Calculated properties

Compound	Symmetry	Method	Net moment [μB per atom]
Ti2SiN4	Pbam	DFT (r2SCAN)	0.00